First-principles data

DFT-r2SCAN predicts that the rhombohedral WTi$_6$O$_{12}$(10$\bar{1}$1) surface (R$\bar{3}$) (thickness t = 11.3 Å) has a nearest-neighbor distance averaged over all atoms of 1.926 angstrom, a vertical distance between the film's topmost and bottommost nuclei of 9.988 angstrom and a minimum atomic pair distance r$_{min}$ of 1.777 angstrom.

r²SCAN+rVV10 predicts that triclinic Ga$_2$MnS$_3$Te (P1) has a largest on-site spin moment of 4.358 μ_B.

DFT-PBEsol predicts that a neutral interstitial C atom in hexagonal Hf$_4$SiN$_3$ (P6$_3$/mmc) (pure-element reservoirs, 48-atom supercell) has a formation energy of 0.3 eV.

DFT-HSE06 gives CuTa2O6 (Imm2) a cell length a of 5.631 angstrom, a cell parameter along the b axis of 7.435 angstrom and a lattice parameter c of 5.194 angstrom.

optB86b-vdW predicts that an Y-on-Hf substitution (site 1 of 2) in monoclinic Hf$_3$GeO$_8$ (P2/m) (on 1 of 6 sublattice sites) has a calculated width of the largest electronic gap close to E$_F$ of 2.706 eV and a calculated energy gap between occupied and unoccupied states of 0.000 eV.

DFT-r2SCAN predicts that Sn3Si5Ge8 (P3m1) has a cell length a of 4.056 angstrom and a lattice parameter c of 26.89 angstrom.

DFT-r2SCAN gives the tetragonal Ag$_5$Ti$_2$(110) surface (I4/mmm) (thickness t = 4.1 Å) a nearest-neighbor distance averaged over all atoms of 2.782 angstrom, a vertical distance between the film's topmost and bottommost nuclei of 2.018 angstrom and a minimum atomic pair distance r$_{min}$ of 2.677 angstrom.

DFT-PBEsol predicts that Sc2SbTe (P63/mmc) (remark: without LO-TO splitting) has an ω$_{max}$(Γ) of 239 cm-1.